First-principles data

r2SCAN predicts that Heusler FeCo2Ge has a largest atomic spin magnetic moment of 3.142 μB. r2SCAN predicts that the (10-10) face of BaMgAu2Zn2 (space group P-3m1) (11.7 Å thick layer) has a mean NN distance of 2.756 Å, a slab thickness d between the centres of the outermost atoms of 10.38 Å and a shortest interatomic distance d_min of 2.533 Å. OFR2 predicts that Hf12Ga3SiC8 (space group P-62m) (dopants far apart) has a mean density of states in a window of roughly ±0.4 eV centred on EF of 0.225 states/eV per atom. r2SCAN predicts that the (100) surface of Rb2RuCl4Br2 (space group I4/mmm) (7.1 Å film) has an electron affinity of 5.69 eV.